First-principles data

MACE-MPA-0 (machine-learned potential) predicts that Al₃CuNiPdZr₃ (P6̄) (biaxial ε_∥ = -0.75%, (112̄0) plane) has a strain energy E_s of 0.998 meV/atom and a mean in-plane normal stress in the tension-positive convention of -1.278 GPa.
r²SCAN predicts that As₅B₂In₃ (Imm2) ((100) biaxial strain, ε_∥ = +3%, ε_⊥ = 0) has a strain energy E_s of 23.00 meV/atom and a mean in-plane normal stress in the tension-positive convention of 5.376 GPa.
PET-OMAD-S (machine-learned potential) gives indium monotelluride-II (+2.4% [111] uniaxial strain) a strain energy E_s of 1.956 meV/atom and a σ_uniaxial (tensile > 0) of 0.913 GPa.
SevenNet-0 (machine-learned potential) gives Pb₆SSe₄Te (P3m1) (biaxial ε_∥ = +1.2%, (0001) plane) a strain energy E_s of 1.271 meV/atom and a mean in-plane normal stress in the tension-positive convention of 0.547 GPa.
PET-OMAD-S+D3(BJ) (machine-learned potential) gives In5AlAs2P4 (P1) (+0.5% biaxial strain in the (010) plane) a strain energy E_s of 0.396 meV/atom and a mean in-plane normal stress in the tension-positive convention of 0.512 GPa.
r²SCAN predicts that Ge₅Se₇Sn₂ (R3̄m) (biaxial ε_∥ = +1.5%, (0001) plane) has a strain energy E_s of 3.064 meV/atom and a mean in-plane normal stress in the tension-positive convention of 1.459 GPa.
PET-OMat-S (machine-learned potential) gives NiGe₂ (nickel digermanide) (C2/m) (+3% [100] uniaxial strain) a strain energy E_s of 3.621 meV/atom and a σ_uniaxial (tensile > 0) of 2.421 GPa.
r²SCAN gives Pb₄STe₃ (P4/mmm) (+1% [001] uniaxial strain) a strain energy E_s of 1.131 meV/atom and a σ_uniaxial (tensile > 0) of 1.098 GPa.
TM gives TlSe-type InGaTe2 (I4/mcm) (+3% uniaxial strain along [100]) a strain energy E_s of 2.069 meV/atom and a σ_uniaxial (tensile > 0) of 0.845 GPa.
SevenNet-l3i5 (machine-learned potential) predicts that Co₆SbSi (P4/mmm) (-2.25% [001] uniaxial strain) has a strain energy E_s of 1.878 meV/atom and a σ_uniaxial (tensile > 0) of -2.172 GPa.
r²SCAN gives Hf₃Y₄ (I4/mmm) (biaxial ε_∥ = +2%, (001) plane) a strain energy E_s of 4.254 meV/atom and a mean in-plane normal stress in the tension-positive convention of 1.009 GPa.
MACE-MPA-0 (machine-learned potential) predicts that β-tin monosulfide (biaxial ε_∥ = +2%, (010) plane) has a strain energy E_s of 5.747 meV/atom and a mean in-plane normal stress in the tension-positive convention of 1.778 GPa.
GGA-PBEsol predicts that L12 Pd₃Ti (biaxial ε_∥ = +2.4%, (111) plane) has a strain energy E_s of 19.59 meV/atom and a mean in-plane normal stress in the tension-positive convention of 8.685 GPa.
EAM (force field) gives B2 AlPd (Pm3̄m) (+0.5% [111] uniaxial strain) a strain energy E_s of 0.136 meV/atom and a σ_uniaxial (tensile > 0) of 0.543 GPa.
r²SCAN predicts that ZnSnSb2 (I-42d) (+0.8% uniaxial strain along [110]) has a strain energy E_s of 0.429 meV/atom and a σ_uniaxial (tensile > 0) of 0.554 GPa.
r2SCAN+rVV10 predicts that PtSe₆Sn₂ (C2/m) (biaxial ε_∥ = -2%, (001) plane) has a strain energy E_s of 4.944 meV/atom and a mean in-plane normal stress in the tension-positive convention of -1.615 GPa.
PET-MAD-S 1.6 (machine-learned potential) gives Ru4NiAl5 (C2/m) (-3% uniaxial strain along [010]) a strain energy E_s of 12.03 meV/atom and a σ_uniaxial (tensile > 0) of -9.883 GPa.
DFT-LDA predicts that Bi₂O₂Se (bismuth oxyselenide) (I4/mmm) (strained +2.25% in shear between [001] and [100]) has a strain energy E_s of 0.640 meV/atom and a tangential stress of 0.515 GPa.
PET-MAD-S 1.6 (machine-learned potential) gives Ga6As3P2Sb (Cm) (+2% uniaxial strain along [001]) a strain energy E_s of 3.368 meV/atom and a σ_uniaxial (tensile > 0) of 2.325 GPa.
rSCAN gives NaSbSr (P6₃/mmc) (+0.5% [11̄00] uniaxial strain) a strain energy E_s of 0.019 meV/atom and a σ_uniaxial (tensile > 0) of 0.035 GPa.
MACE-MPA-0 (machine-learned potential) predicts that Mo₂O₈PbSr (I4̄) (+1.6% [001] uniaxial strain) has a strain energy E_s of 0.794 meV/atom and a σ_uniaxial (tensile > 0) of 1.044 GPa.
HSE predicts that AlFe₃Pt₁₂ (P4/mmm) (biaxial ε_∥ = +2.25%, (001) plane) (remark: doubtful) has a strain energy E_s of 13.12 meV/atom and a mean in-plane normal stress in the tension-positive convention of 5.977 GPa.
optB88-vdW predicts that Hg₃PbSSe₃ (P3m1) (biaxial ε_∥ = -4.5%, (0001) plane) has a strain energy E_s of 24.90 meV/atom and a mean in-plane normal stress in the tension-positive convention of -2.844 GPa.
MACE-MPA-0 (machine-learned potential) gives GaMn₂O₆V (R3) (biaxial ε_∥ = +1.6%, (0001) plane) a strain energy E_s of 4.856 meV/atom and a mean in-plane normal stress in the tension-positive convention of 4.386 GPa.
MEAM (force field) gives Cu₃Pt (P4/nmm) ((001) biaxial strain, ε_∥ = +2.4%, ε_⊥ = 0) a strain energy E_s of 16.12 meV/atom and a mean in-plane normal stress in the tension-positive convention of 7.881 GPa.
MACE-MPA-0 (machine-learned potential) gives In2CS (I-42d) (+4.5% uniaxial strain along [110]) a strain energy E_s of 7.792 meV/atom and a σ_uniaxial (tensile > 0) of 2.588 GPa.
GGA-PBEsol predicts that BiHgNaSr (F4̄3m) ((001) biaxial strain, ε_∥ = -4.5%, ε_⊥ = 0) has a strain energy E_s of 31.34 meV/atom and a mean in-plane normal stress in the tension-positive convention of -4.054 GPa.
SevenNet-l3i5 (machine-learned potential) gives LaPdZn (Pnma) (-2% uniaxial strain along [001]) a strain energy E_s of 0.929 meV/atom and a σ_uniaxial (tensile > 0) of -0.636 GPa.
rVV10 gives C₄H₉NO₂Se (P1̄) (+1% [010] uniaxial strain) a strain energy E_s of 0.062 meV/atom and a σ_uniaxial (tensile > 0) of 0.452 GPa.
CHGNet 0.3.0 (machine-learned potential) gives D023 MnPd₃ (I4/mmm) ((100) biaxial strain, ε_∥ = +2%, ε_⊥ = 0) a strain energy E_s of 10.32 meV/atom and a mean in-plane normal stress in the tension-positive convention of 5.283 GPa.
PET-MAD-S 1.6 (machine-learned potential) predicts that β-MoSi2 (P6222) (-1.5% uniaxial strain along [11-20]) has a strain energy E_s of 3.048 meV/atom and a σ_uniaxial (tensile > 0) of -5.100 GPa.
PET-OMAD-S (machine-learned potential) predicts that Bi₂Sc₂SeTe (P4mm) (biaxial ε_∥ = -1%, (100) plane) has a strain energy E_s of 1.486 meV/atom and a mean in-plane normal stress in the tension-positive convention of -0.930 GPa.